{"compound": "[Co(C3H2O4)2(H2O)2]⁻ dissolved in water", "system": "octahedral, singlet, ligand bound by 4 carboxyl O; ligand, in any protonation state: malonate", "method": "B3LYP-D4/C-PCM with no outer waters", "highest harmonic wavenumber [cm-1]": 3793}